Computed values

[HSE03+SOC] CuHfPd3Zn (space group R3m): near-Fermi-level density of states (DOS, window half-width ≈ 0.2 eV) = 0.405 states/eV per atom
[PET-OMat-S (machine-learned potential)] CrFePt2 (space group I-4m2): formation enthalpy = -0.2 eV atom⁻¹